{"compound": "non-crystalline SiO₂ with 4.1 F atoms per square nanometre", "system": "ligand transfer F* + GaCl3 → Cl* + GaFCl2, which hands Cl to a top Si atom (originally bonded to 3 O and 1 F), lateral cell area of 1.45 nm²", "method": "ωB97M-V//r2SCAN+rVV10 with a CCSD(T) cluster correction", "remark": "r2SCAN+rVV10 missed its lab check on barriers; one patch of a glass that a learned potential made; the surface is metastable, as it has a lower form", "E(TS) − E(adsorbed state) [eV]": 1.36, "transition state energy with respect to the separated reactants [eV]": 0.72, "reverse barrier from the adsorbed products [eV]": 0.76, "max_(i<j) (Ej − Ei) along the reaction path, including desorption [eV]": 1.61}